Computed values

Hf₄S₄TeSe₃ [P1, triclinic] by SevenNet-l3i5 (machine-learned potential) (remark: doubtful: it includes the strain energy of another functional's geometry) → enthalpy of mixing ΔH_mix from the C2/m end members HfSSe and HfSTe 2.068 meV atom⁻¹